Compound  Space group  System  Theory  Formation energy [eV]
WMo₁₄Al  #123  neutral V_{Mo} defect (site 2 of 5), 32 atoms per supercell, pure elements as reference  GGA-PBEsol  3.5